diamond cubic Si, complex formed by Bi on a lattice site and a Cl interstitial, M_tot = 0 μ_B at q = +2, M_tot = 1 μ_B at q = +1 | DD-r2SCAN (remark: one charge is never the lowest (negative U); the pair isn't bound at some charges; such values missed their lab check) | relaxation energy (charge +2, from the geometry of charge +1) 0.27 eV | Huang Rhys factor (charge +2, from the geometry of charge +1) 12 | effective phonon energy (charge +2, along the +2/+1 configuration coordinate) 23 meV | effective phonon energy (charge +1, along the +2/+1 configuration coordinate) 14 meV | emission width at 0 K (hole capture at charge +1) 0.18 eV